When Zr2NiGa2 in C2/m is calculated with r²SCAN, the mean Bader charge on zirconium atoms is 1.45 e, the mean Bader charge on nickel atoms is -0.99 e and the mean Bader charge on gallium atoms is -0.95 e.